Zn8N4H3F (C222) by HSE06 → average distance from H to its 4 nearest neighbors 2.043 Å